Calculations on Ba2RuO5 (I4mm) with r²SCAN yield a ratio of bulk to shear moduli (K/G) of 2.46, a P-wave velocity V$_P$ of 3.94 km/s, a v$_t$ of 2.02 km/s, an average acoustic velocity of 2.27 km/s, a Θ$_D$ of 260 K and a theoretical minimum κ$_L$ of 0.66 W/(m K).

Calculations on V2Te2O9 (Fdd2) with r²SCAN yield a ratio of bulk to shear moduli (K/G) of 1.45, a P-wave velocity V$_P$ of 3.97 km/s, a v$_t$ of 2.38 km/s, an average acoustic velocity of 2.63 km/s, a Θ$_D$ of 330 K and a theoretical minimum κ$_L$ of 0.86 W/(m K).